Task: estimate the PET-OMat-S+D3(BJ) (machine-learned potential) result for HLuO2 (space group Pa-3) (on the lattice of HInO2).
Answer: shear modulus (Hill average) 65.41 GPa, Young's modulus (Hill average) 175.4 GPa, elastic constant C11 256.3 GPa, elastic constant C12 147.3 GPa, elastic constant C44 73.86 GPa and Poisson's ratio (Hill average) 0.341